## U2SiGeO8 in I-4
HSE06 results
remark: doubtful
computed bandgap: 0.00 eV

## Pd3K2Te4 in Fmmm
HSE06 results
computed bandgap: 0.83 eV

## HfAgCu in P4/mmm
HSE06 results
computed bandgap: 0.00 eV

## InSbTe4 in C2/m, (010) surface, 8.6 Å film
HSE06 results
computed bandgap: 0.00 eV

## Ti2Hf3S10 in C2/m, freestanding sheet, 2-layer stack
r²SCAN results
computed bandgap: 0.75 eV

## Mo3VNb in Cmcm, (110) surface plane, d_slab = 8.5 Å
HSE06 results
computed bandgap: 0.00 eV

## Ni3Co4Ir in P3m1, (11-20) surface plane, d_slab = 3.8 Å
HSE12s results
computed bandgap: 0.00 eV

## B2NP in Pmc21
HSE06 results
computed bandgap: 1.69 eV

## Ga3InAl4N8 in Cm
HSE06 results
computed bandgap: 3.13 eV

## Ni3W2MoP3 in Amm2
HSE06 results
computed bandgap: 0.00 eV

## In5NAs3Sb in R3m, (11-20) surface plane, d_slab = 4.2 Å
HSE06 results
computed bandgap: 2.11 eV

## V7Rh in I4/mmm, (100) surface, 6.3 Å film
HSE06 results
computed bandgap: 0.00 eV

## Cs2SrMnBr6 in P-3m1, (10-10) surface, 13.3 Å film
PBEsol+DMFT results
computed bandgap: 4.38 eV

## Mg4Zr5 in I4/mmm, (100) surface, 14.1 Å film
HSE12s results
computed bandgap: 0.00 eV

## TlRbCsSb in Imm2, (010) surface plane, d_slab = 12.4 Å
HSE06 results
computed bandgap: 0.55 eV

## Sn3InIr2Ca2 in Cm, (010) surface plane, d_slab = 10.8 Å
HSE06 results
computed bandgap: 0.00 eV